Calculated properties

Ta in Im-3m, #229, Nb_Ta at the 1/2⟨111⟩ screw dislocation, b = 1/2⟨111⟩, line direction ⟨111⟩, defect spacing of 8.5 Å along the line | GGA-PBEsol | Nb nearest-neighbour distance at the dislocation core 2.77 angstrom | Löwdin Q(Nb), core site 0.05 e | distance of the lowest-energy site from the dislocation core centre 2.9 angstrom | excess Voronoi volume of the lowest-energy site, evaluated in the undecorated dislocation core 0.6 %